Simulation summary

With GGA-PBEsol, we obtain for Al<sub>2</sub>B<sub>2</sub>P<sub>3</sub>N (Fmm2, orthorhombic) a transverse speed of sound in a polycrystal of 5.342 km/s and an elastic Debye temperature of 744.0 K.

Calculations on the (11-20) surface of In3AlN4 (P3m1) (5.1 Å film) with GGA-PBEsol yield a surface energy of 1.52 J/m2.

With r²SCAN, we obtain for the (010) Ta<sub>2</sub>O<sub>5</sub> surface (Cmmm, orthorhombic) (slab thickness = 6.5 Å) an ionization potential of 5.88 eV.

Calculations on the (100) surface of Si2CGe (Pmn21) (8.6 Å film) with GGA-PBE yield an electron affinity of 4.35 eV.

Calculations on an Au atom occupying a Mg lattice site in CuMg<sub>3</sub>O<sub>4</sub> (Pm-3m, cubic) (1 of 12 replaced) with r²SCAN yield a density of states within about 0.4 eV of the Fermi level of 0.299 states/eV per atom.

Calculations on AlBN<sub>2</sub> (Cm, monoclinic) with GGA-PBEsol yield a formation energy of -1.10 eV/atom.

Calculations on a Si atom occupying a N lattice site (next to 4 In and 2 Sc) in InSc<sub>2</sub>N<sub>3</sub> (I4/mmm, tetragonal) (1 of 15 replaced) with SevenNet-0 (machine-learned potential) yield a substitution energy of 5.21 eV.

With BLYP, we obtain for the (010) C54-TiSi<sub>2</sub> surface (slab thickness = 10.2 Å) a density of states within about 0.2 eV of the Fermi level of 0.570 states/eV per atom.